Simulation summary

cubic Au1 Rh1 Zr6 [Pm-3] by r2SCAN → ε′(633 nm) -11, absorptive part ε<sub>2</sub> of the complex permittivity for 633 nm light 30